Calculated properties

## Ca(N3)2 [Fddd]
PBE results
magnetization M: 0.0 μB per atom

## CsB₂F₇ [P2₁2₁2]
PBE results
magnetization M: 0.0 μB per atom

## CsCd₄As₃ [P4/mmm]
r2SCAN+rVV10 results
magnetization M: 0.0 μB per atom

## TlYTe₂ [P6₃/mmc]
r2SCAN+rVV10 results
magnetization M: 0.0 μB per atom

## ThRhGe [Pnma]
r2SCAN results
magnetization M: 0.0 μB per atom

## SrCa3S4 [Pm-3m]
r2SCAN+rVV10 results
magnetization M: 0.0 μB per atom

## B₂Se₂S [Cmcm]
vdW-DF3-opt2 results
magnetization M: 0.0 μB per atom

## RbCdAuS₂ [Pcca]
r2SCAN+rVV10 results
magnetization M: 0.0 μB per atom

## Tl₃Fe₂Cl₉ [P3̄m1]
r2SCAN+U+rVV10 results
magnetization M: 0.0 μB per atom

## ReCl₆ (rhenium(VI) chloride) [Fm3̄m]
r2SCAN results
magnetization M: 0.1 μB per atom

## Na₂Mo₆O₁₇ [Immm]
r2SCAN results
remark: the magnetic order is undecided
magnetization M: 0.0 μB per atom

## Tl₂GeTe₅ [P4/mbm]
r2SCAN+rVV10 results
magnetization M: 0.0 μB per atom